G0W0 from r²SCAN gives Pd5Te (space group C2/m) a G0W0 electron lifetime at 2 eV of 7.8 fs, an electron λ_inel (2 eV, G₀W₀) of 4.5 nm, an electron λ_inel (5 eV, G₀W₀) of 1.4 nm, a G0W0 quasiparticle lifetime of holes 2 eV below the Fermi level of 3.1 fs and a hole IMFP at 2 eV (G0W0) of 0.5 nm.
G0W0 from r²SCAN gives Mo3Cr (space group Fm-3m) a G0W0 electron lifetime at 2 eV of 9.1 fs, an electron λ_inel (2 eV, G₀W₀) of 3.18 nm, an electron λ_inel (5 eV, G₀W₀) of 1.4 nm, a G0W0 quasiparticle lifetime of holes 2 eV below the Fermi level of 11.3 fs and a hole IMFP at 2 eV (G0W0) of 4.6 nm.
G0W0 from r²SCAN gives Li2Pd2Ge (space group R-3m) a G0W0 electron lifetime at 2 eV of 6.3 fs, an electron λ_inel (2 eV, G₀W₀) of 6.5 nm, an electron λ_inel (5 eV, G₀W₀) of 1.5 nm, a G0W0 quasiparticle lifetime of holes 2 eV below the Fermi level of 9.8 fs and a hole IMFP at 2 eV (G0W0) of 2.5 nm.
G0W0 from r²SCAN predicts that spinel CuZr2S4 has a G0W0 electron lifetime at 2 eV of 1.9 fs, an electron λ_inel (2 eV, G₀W₀) of 0.5 nm, an electron λ_inel (5 eV, G₀W₀) of 0.8 nm, a G0W0 quasiparticle lifetime of holes 2 eV below the Fermi level of 11.6 fs and a hole IMFP at 2 eV (G0W0) of 1.7 nm.
G0W0 from r²SCAN gives V3S (space group P42/nbc) a G0W0 electron lifetime at 2 eV of 4.9 fs, an electron λ_inel (2 eV, G₀W₀) of 0.5 nm, an electron λ_inel (5 eV, G₀W₀) of 0.3 nm, a G0W0 quasiparticle lifetime of holes 2 eV below the Fermi level of 5.9 fs and a hole IMFP at 2 eV (G0W0) of 0.6 nm.
G0W0 from r²SCAN predicts that C54 TiGe2 (space group Fddd) has a G0W0 electron lifetime at 2 eV of 8.4 fs, an electron λ_inel (2 eV, G₀W₀) of 2.2 nm, an electron λ_inel (5 eV, G₀W₀) of 0.9 nm, a G0W0 quasiparticle lifetime of holes 2 eV below the Fermi level of 7.8 fs and a hole IMFP at 2 eV (G0W0) of 4.3 nm.
G0W0 from r²SCAN predicts that Rh2Si (space group Pnma) has a G0W0 electron lifetime at 2 eV of 5.4 fs, an electron λ_inel (2 eV, G₀W₀) of 3.2 nm, an electron λ_inel (5 eV, G₀W₀) of 1.3 nm, a G0W0 quasiparticle lifetime of holes 2 eV below the Fermi level of 3.5 fs and a hole IMFP at 2 eV (G0W0) of 0.7 nm.
G0W0 from r²SCAN predicts that Pt3Cd2 (space group R32) has a G0W0 electron lifetime at 2 eV of 6.6 fs, an electron λ_inel (2 eV, G₀W₀) of 6.3 nm, an electron λ_inel (5 eV, G₀W₀) of 1.73 nm, a G0W0 quasiparticle lifetime of holes 2 eV below the Fermi level of 2.5 fs and a hole IMFP at 2 eV (G0W0) of 0.4 nm.
G0W0 from r²SCAN gives cubic dititanium carbide a G0W0 electron lifetime at 2 eV of 4.3 fs, an electron λ_inel (2 eV, G₀W₀) of 1.0 nm, an electron λ_inel (5 eV, G₀W₀) of 0.3 nm, a G0W0 quasiparticle lifetime of holes 2 eV below the Fermi level of 3.8 fs and a hole IMFP at 2 eV (G0W0) of 0.6 nm.
G0W0 from r²SCAN gives YRh2Si (space group P63/mmc) a G0W0 electron lifetime at 2 eV of 10.2 fs, an electron λ_inel (2 eV, G₀W₀) of 2.3 nm, an electron λ_inel (5 eV, G₀W₀) of 0.5 nm, a G0W0 quasiparticle lifetime of holes 2 eV below the Fermi level of 7.7 fs and a hole IMFP at 2 eV (G0W0) of 2.1 nm.
G0W0 from r²SCAN gives Ti3Nb (space group Pmmn) a G0W0 electron lifetime at 2 eV of 3.18 fs, an electron λ_inel (2 eV, G₀W₀) of 1.0 nm, an electron λ_inel (5 eV, G₀W₀) of 0.4 nm, a G0W0 quasiparticle lifetime of holes 2 eV below the Fermi level of 2.8 fs and a hole IMFP at 2 eV (G0W0) of 0.6 nm.
G0W0 from r²SCAN gives InSn2Te3 (space group P-3m1) a G0W0 electron lifetime at 2 eV of 14.2 fs, an electron λ_inel (2 eV, G₀W₀) of 14.1 nm, an electron λ_inel (5 eV, G₀W₀) of 2.5 nm, a G0W0 quasiparticle lifetime of holes 2 eV below the Fermi level of 9.0 fs and a hole IMFP at 2 eV (G0W0) of 6.6 nm.